Simulation summary

Q: What does hybrid DFT (HSE06) give for V_O near the orthorhombic Hf0.5Zr0.5O2(100)/amorphous Al2O3 interface (3.9 Å into the amorphous Al2O3 from interface 2, at a site bonded to 3 Al) (remark: one site in one model; a metastable level; a nearby site is lower; a lower state of another sort isn't counted; includes a wider rearrangement of the stack; not converged with the cell's size; a lower structure may be missing; this method missed its lab check)?
A: The ε(+2/+1) − E_VBM (orthorhombic Hf0.5Zr0.5O2) is 5.11 eV, the E_CBM(orthorhombic Hf0.5Zr0.5O2) − ε(+2/+1) is 0.45 eV, the +2/+1 CTL referenced to the VBM of amorphous Al2O3 is 4.78 eV and the E_CBM(a-Al2O3) − ε(+2/+1) is 0.66 eV.

Task: estimate the HISS result for an O vacancy with added H near the interface of orthorhombic Hf0.5Zr0.5O2(100) on amorphous SiO2 (5.9 Å into the orthorhombic Hf0.5Zr0.5O2 from interface 1) (remark: one site in one model; the passivant doesn't stay bonded at the defect; a nearby site is lower; a lower state of another sort isn't counted; its depth differs with its charge; the same calculation in HSE06 missed its lab check).
Answer: ε(+3/+1) − E_VBM (orthorhombic Hf0.5Zr0.5O2) 2.95 eV